DFT results

[DFT (PBEsol)] lanthanum iridium copper carbide (La2IrCuC) (P4/mmm, no. 123): D(E) averaged from about 0.2 eV below to about 0.2 eV above EF = 0.475 states/eV per atom, Voigt–Reuss–Hill shear modulus = 43.59 GPa, polycrystalline Young's modulus (Hill) = 114.9 GPa, c11 = 177.9 GPa, c12 = 39.35 GPa, c13 = 43.39 GPa
[DFT-LDA] niobium nickel silicide (NbNiSi) (P4/nmm, no. 129): heat of formation = -0.76 eV atom⁻¹
[DFT (r2SCAN)] MgBeHg2S4 (I-42m): directionally averaged hole effective mass (harmonic mean) = 0.384 m0
[DFT (r2SCAN)] Y2O2Te (I4/mmm, no. 139), (110) in-plane biaxial strain of +0.8%: theoretical minimum direct band gap = 2.708 eV
[vdW-DF] Ga2Sc2InYN6 (Cm, no. 8), fixed YInSc2Al2N6 cell: theoretical minimum direct band gap = 1.570 eV
[TASK] MgSbTe2Br (C2/m, no. 12): directionally averaged hole effective mass (harmonic mean) = 0.598 m0
[DFT (r2SCAN)] TaMoAu2 (Cmmm): heat of formation = 0.11 eV atom⁻¹
[PET-MAD-S 1.6 (machine-learned potential)] intermetallic RuPtGa2 (P4/mmm, no. 123): c44 = 87.41 GPa, Poisson's ratio (Voigt–Reuss–Hill average) = 0.318, longitudinal sound speed in the polycrystalline material = 4.902 km/s, polycrystalline transverse sound velocity = 2.535 km/s, Debye temperature (elastic) = 350.8 K
[DFT (r2SCAN)] intermetallic Ti3Cu2 (I4/mmm, no. 139): crystal density = 6.102 g/cm³, ⟨dNN⟩ = 2.622 Å, a = 3.079 Å, lattice parameter c = 15.54 Å, mean distance between the Ti site and its first-shell neighbors = 2.854 Å
[hybrid DFT (HSE06)] silver zinc lead selenide (Ag2ZnPbSe4) (I-4, no. 82): theoretical electronic band gap = 0.32 eV
[PET-OMAD-S (machine-learned potential)] Ag2TlBSe4 (I-4): Voigt–Reuss–Hill shear modulus = 17.54 GPa, polycrystalline Young's modulus (Hill) = 47.97 GPa, c11 = 78.36 GPa, c12 = 52.63 GPa, c13 = 52.21 GPa, c33 = 73.34 GPa
[AM05] scandium zirconium nitride (ScZrN2) (P4/mmm, no. 123), -1% uniaxial deformation along [110]: D(E) averaged from about 0.2 eV below to about 0.2 eV above EF = 0.221 states/eV per atom, average Fermi velocity = 8.757 10⁵ m/s
[DFT-LDA] intermetallic Hf4RhIn (P4/mmm, no. 123): D(E) averaged from about 0.2 eV below to about 0.2 eV above EF = 0.713 states/eV per atom
[DFT (r2SCAN)] Ge2Sn4SiC (Amm2, no. 38): a = 4.125 Å, unit-cell parameter b = 8.254 Å, lattice parameter c = 11.79 Å, crystal density = 5.459 g/cm³, ⟨dNN⟩ = 2.336 Å, minimum distance from Ge to its nearest neighbors = 2.072 Å
[DFT (PBEsol)] AlCdAsO (Pca21, no. 29): K0 = 77 GPa
[r2SCAN+rVV10] Pd2Si3 (P63/mmc): V/N = 15.7 Å3/atom